{"formula": "HF/H3O⁺ cleavage of the Si-O bond in Si(CH2OH)(OH)2-OSiH3, a cluster model of a low-k film or silane monolayer, in aqueous solution", "case": "associative mechanism, 3 additional explicit waters, preformed etchant complex at 1 mol/L", "xc": "PBE0-D3(BJ)/SMD//B3LYP-D4", "remark": "this method missed its lab check; the change with temperature is unreliable", "common logarithm of the transition-state theory (TST) rate per bond per second with 1 molar pre-associated etchant at 80 °C": 4.2}
{"formula": "breaking of the Si-N bond by F⁻(aq) in silicon nitride modeled as the cluster Si(NH2)3-NH2", "case": "6 additional explicit H₂O, etchant at 1 mol L⁻¹, associative reaction path", "xc": "r2SCAN-D4/SMD//B3LYP-D4", "remark": "this method missed its lab check; the change with temperature is unreliable; ωB97M-V's Si-N barriers are far below those from measured etch rates", "log10 of the reaction rate per bond in 1/s from the Eyring equation at 80 °C with 1 M etchant": 5.7}